First-principles data

HSE gives Mg<sub>4</sub>SnS<sub>4</sub>Te (R3m) (constrained to the Cd<sub>4</sub>SnS<sub>4</sub>Te lattice) a calculated smallest valence-to-conduction band gap at the same k-point of 2.151 eV.